Ni3Sn3Si [Cm] / PET-OMat-S (machine-learned potential) / shear modulus (Hill average): 43.09 GPa / Young's modulus (Hill average): 113.8 GPa / Poisson's ratio (Hill average): 0.320 / longitudinal speed of sound in a polycrystal: 4.538 km/s / transverse speed of sound in a polycrystal: 2.334 km/s / elastic Debye temperature: 303.8 K
PtAgCu₄ [Pm, no. 6] / EAM (force field) / shear modulus (Hill average): 29.76 GPa / Young's modulus (Hill average): 81.58 GPa
ordered GaP₀.₅As₀.₅ [R3m, no. 160], using the In₂PAs cell parameters / GFN1-xTB (tight binding) / shear modulus (Hill average): 25.26 GPa / Young's modulus (Hill average): 58.07 GPa / elastic constant C11: 62.46 GPa / elastic constant C12: 11.80 GPa / elastic constant C13: 8.51 GPa / elastic constant C33: 65.96 GPa
TaMo₂Cu₂Al₆ [Cm, no. 8] / PET-OMat-S (machine-learned potential) / shear modulus (Hill average): 59.29 GPa / Young's modulus (Hill average): 155.4 GPa / Poisson's ratio (Hill average): 0.310 / longitudinal speed of sound in a polycrystal: 5.687 km/s / transverse speed of sound in a polycrystal: 2.982 km/s / elastic Debye temperature: 402.8 K